Simulation summary

* Sr6Au5 (Immm, no. 71): r2SCAN real part of the relative permittivity at 633 nm -6.5, imaginary part of the dielectric function at 633 nm 4.6
* HfTiBi4 (I422): r²SCAN+rVV10 real part of the relative permittivity at 633 nm 8.9, imaginary part of the dielectric function at 633 nm 32
* alpha-Ti (P63/mmc): r2SCAN real part of the relative permittivity at 633 nm -1.1, imaginary part of the dielectric function at 633 nm 32
* Y4AgS2 (Cmcm): r2SCAN real part of the relative permittivity at 633 nm 0.20, imaginary part of the dielectric function at 633 nm 7.9
* CrNi9Zn2 (P4/mmm, no. 123): r2SCAN real part of the relative permittivity at 633 nm -18, imaginary part of the dielectric function at 633 nm 27
* SrMgAuSn2 (I-4m2, no. 119): r2SCAN real part of the relative permittivity at 633 nm 2.1, imaginary part of the dielectric function at 633 nm 16
* BaCu2Sb4 (Fddd, no. 70): r²SCAN+rVV10 real part of the relative permittivity at 633 nm 10, imaginary part of the dielectric function at 633 nm 15
* Ti3GaC (C2/m, no. 12): r2SCAN real part of the relative permittivity at 633 nm 6.0, imaginary part of the dielectric function at 633 nm 17
* Co7NiSi16 (Fm-3m): r2SCAN real part of the relative permittivity at 633 nm 2.3, imaginary part of the dielectric function at 633 nm 4.4
* EuMo2Ge2N (P4/mmm, no. 123): r2SCAN real part of the relative permittivity at 633 nm 8.3, imaginary part of the dielectric function at 633 nm 22
* La3SbS2 (Immm, no. 71): r²SCAN+rVV10 real part of the relative permittivity at 633 nm 3.9, imaginary part of the dielectric function at 633 nm 3.8
* MgZr2Ir5B2 (P4/mbm, no. 127): r2SCAN real part of the relative permittivity at 633 nm 13, imaginary part of the dielectric function at 633 nm 25
* CeZn11 (I41/amd, no. 141): r2SCAN real part of the relative permittivity at 633 nm -8.3, imaginary part of the dielectric function at 633 nm 38
* Sr2AuZn (Amm2, no. 38): r2SCAN real part of the relative permittivity at 633 nm -9.2, imaginary part of the dielectric function at 633 nm 6.9
* PrPdSb2 (P4/nmm, no. 129): r²SCAN+rVV10 real part of the relative permittivity at 633 nm -3.6, imaginary part of the dielectric function at 633 nm 10
* Pd4Pt (I4/m, no. 87): r2SCAN real part of the relative permittivity at 633 nm -19, imaginary part of the dielectric function at 633 nm 19
* Pd2ZrSb (P63/mmc, no. 194): r2SCAN real part of the relative permittivity at 633 nm 5.8, imaginary part of the dielectric function at 633 nm 18
* Ba2AgAuP2 (P-6m2): r²SCAN+rVV10 real part of the relative permittivity at 633 nm 15, imaginary part of the dielectric function at 633 nm 8.9
* CaMgAgGa (F-43m, no. 216): r2SCAN real part of the relative permittivity at 633 nm -15, imaginary part of the dielectric function at 633 nm 14
* Ca5ZnGa4 (P4/mmm, no. 123): r2SCAN real part of the relative permittivity at 633 nm -10, imaginary part of the dielectric function at 633 nm 9.8
* La3Mg2Zn9 (Immm, no. 71): r2SCAN real part of the relative permittivity at 633 nm -7.7, imaginary part of the dielectric function at 633 nm 23
* TaNb6Mo5 (Cmmm, no. 65): r2SCAN real part of the relative permittivity at 633 nm -3.2, imaginary part of the dielectric function at 633 nm 21
* HfTiRhIr (F-43m, no. 216): r2SCAN real part of the relative permittivity at 633 nm 0.14, imaginary part of the dielectric function at 633 nm 8.9
* LaCuIn4 (Cmcm, no. 63): r2SCAN real part of the relative permittivity at 633 nm -12, imaginary part of the dielectric function at 633 nm 23
* Sc8C4N (R-3m, no. 166): r2SCAN real part of the relative permittivity at 633 nm 8.4, imaginary part of the dielectric function at 633 nm 12
* Sc4TiCo5 (P4/mmm, no. 123): r2SCAN real part of the relative permittivity at 633 nm 11, imaginary part of the dielectric function at 633 nm 17
* Ca2YGa6 (P6/mmm, no. 191): r2SCAN real part of the relative permittivity at 633 nm -0.83, imaginary part of the dielectric function at 633 nm 21
* Sc3ZrC2Sb2 (P3m1, no. 156): r2SCAN real part of the relative permittivity at 633 nm -1.5, imaginary part of the dielectric function at 633 nm 13
* LaIrSiH (P4/nmm): r2SCAN real part of the relative permittivity at 633 nm 9.9, imaginary part of the dielectric function at 633 nm 13
* CaInGe (C2/m): r2SCAN real part of the relative permittivity at 633 nm 6.3, imaginary part of the dielectric function at 633 nm 26
* Sc2CoCuC (P4/mmm, no. 123): r2SCAN real part of the relative permittivity at 633 nm 4.3, imaginary part of the dielectric function at 633 nm 14
* RhCu5 (C2/m, no. 12): r2SCAN real part of the relative permittivity at 633 nm -10, imaginary part of the dielectric function at 633 nm 22